Computed values

1. W_4 cluster on α-cristobalite SiO2(101) with 4.9 single silanols per nm², lowest form found, unreacted with the surface: r²SCAN+rVV10 (remark: this method missed its lab check; may include a change of the surface itself; rests on an intact structure that is metastable against reacting with the surface) energy per atom to break the cluster up completely into isolated adatoms on the surface 3.72 eV, energy cost of splitting off one atom as an isolated adatom 5.68 eV, per-atom energy with the bulk metal as zero 4.39 eV, Eb/n relative to isolated gas-phase atoms (positive = bound) 3.96 eV, energy required to break up into separate 2- and 2-atom clusters on the surface 5.67 eV
2. Cu_2 on Si(111):CH3, one CH3 per outermost Si atom, lowest form found, unreacted with the surface: GGA-PBEsol (remark: the same calculation in r2SCAN+rVV10 missed its lab check; an atom lies within the surface; may include a change of the surface itself; includes the cost of raising sunken adatoms to the surface) energy per atom to break the cluster up completely into isolated adatoms on the surface -1.05 eV, energy cost of splitting off one atom as an isolated adatom -2.09 eV
3. indium cluster (n = 3) on a bare theta-phase TaN(0001) substrate with an tantalum-terminated surface, lowest form found, unreacted with the surface: GGA-PBEsol (remark: the same calculation in r2SCAN+rVV10 missed its lab check) energy per atom to break the cluster up completely into isolated adatoms on the surface 0.31 eV, energy cost of splitting off one atom as an isolated adatom 0.58 eV, Eb/n relative to isolated gas-phase atoms (positive = bound) 3.64 eV
4. 4-atom Mo cluster on TiN(111), with a full layer of O in the places of the next N, and H on one O in three, lowest form found, unreacted with the surface: RPBE (remark: the same calculation in r2SCAN+rVV10 missed its lab check; rests on an intact structure that is metastable against reacting with the surface; an idealized termination) energy per atom to break the cluster up completely into isolated adatoms on the surface 1.60 eV, energy cost of splitting off one atom as an isolated adatom 2.37 eV, per-atom energy with the bulk metal as zero 2.89 eV, Eb/n relative to isolated gas-phase atoms (positive = bound) 2.76 eV, energy required to break up into separate 2- and 2-atom clusters on the surface 2.23 eV
5. supported Al_2 cluster on bare α-Al2O3(0001), lowest form found, unreacted with the surface: r²SCAN+rVV10 (remark: this method missed its lab check) energy per atom to break the cluster up completely into isolated adatoms on the surface -0.12 eV, energy cost of splitting off one atom as an isolated adatom -0.24 eV, per-atom energy with the bulk metal as zero 0.97 eV, Eb/n relative to isolated gas-phase atoms (positive = bound) 2.77 eV
6. Ta_2 on Ru(0001)-(2×2)-O (0.25 ML, hcp sites), lowest form found, including any reaction with the surface: r²SCAN+rVV10 (remark: this method missed its lab check; it reacts with the surface, and a lower structure may well be missing; the slab's magnetism may be an artefact) energy per atom to break the cluster up completely into isolated adatoms on the surface 1.17 eV, per-atom energy with the bulk metal as zero -1.54 eV, Eb/n relative to isolated gas-phase atoms (positive = bound) 9.85 eV
7. Rh_3 adsorbed on pristine β-Si3N4(0001), lowest form found, unreacted with the surface: GGA-PBEsol (remark: the same calculation in r2SCAN+rVV10 missed its lab check; the surface is metastable, as it has a lower form) energy per atom to break the cluster up completely into isolated adatoms on the surface 0.14 eV, energy cost of splitting off one atom as an isolated adatom 0.16 eV, per-atom energy with the bulk metal as zero 0.66 eV, Eb/n relative to isolated gas-phase atoms (positive = bound) 6.02 eV